low-cristobalite SiO2 (101) facet carrying trimethylsilyloxy groups at 2.4/nm² and OH at 2.4/nm², F atom (bonded to C of the surface; accepting an H bond from O) of reacted XeF2 (split into Xe (with no bond to the surface), F (on Si) and CH3F (with CH3 from the slab, with no bond to the surface)), adsorbed at a surface density of 0.61 × 10¹⁴ per cm² by PBEsol ΔSCF on r2SCAN+rVV10 geometries (remark: not checked against measurements; one of several forms of this termination; other products may be lower) -> F 1s BE shift (reference: F attached to Xe in XeF2 vapor) 0.21 eV